DFT results

At the hybrid DFT (HSE06) level, Bi on Zn's site in Zn4SeS3 (P-43m) (an ordered alloy) (remark: spin-orbit coupling matters here, and is left out; the host's gap may be too narrow) shows a (+1/0) defect level above the top of the valence band of 2.24 eV, a (+1/0) defect level below the bottom of the conduction band of 0.79 eV, a (0/-1) defect level above the top of the valence band of 2.79 eV and a (0/-1) defect level below the bottom of the conduction band of 0.24 eV.
At the DFT (r2SCAN) level, N on O's site next to Zn on Ga's site in InGaZnO4 (P2/m) (with its cations ordered, on the O site with 2 Ga + 2 Zn neighbours at a mean 1.99 Å, net spin 2 μB at charge +2 and 1 μB at charge +1, in a metastable form at charge +1) (remark: one charge is never the lowest (negative U); this method missed its lab check) shows a (+2/+1) defect level above the top of the valence band of 0.93 eV and a (+2/+1) defect level below the bottom of the conduction band of 0.86 eV.
According to r²SCAN with HSE06 band edges + a hydrogenic model with r²SCAN's band mass, substitutional C on the P site ($\mathrm{C_{P}}$) in ordered In$_{0.25}$Al$_{0.75}$P (P-43m) (chemically ordered alloy) (remark: the host's gap may be too narrow; this method missed its lab check) has a (0/-1) defect level above the top of the valence band of 0.14 eV and a (0/-1) defect level below the bottom of the conduction band of 2.26 eV.
According to DFT (r2SCAN), O interstitial in amorphous In-Ga-Zn-O (In:Ga:Zn = 2:3:1) (site whose relaxed q = 0 state is a peroxy group, bonds in Å: first O to Ga 2.09, In 2.26 and In 2.42, second O to In 2.18 and 2.28) (remark: a learned potential made the glass; not checked against measurements, and a related check on crystals missed; one site in one model; includes a lasting rearrangement of the glass) has a (0/-2) defect level above the top of the valence band of 0.69 eV.